At the vdW-DF-C09 level, Y3Au3Ag3AlGa2 in Imm2, orthorhombic (remark: doubtful: it includes the strain energy of another functional's geometry) shows an energy of mixing from YAuAgAl and YAuAgGa in the F-43m structure of -4.310 meV/atom.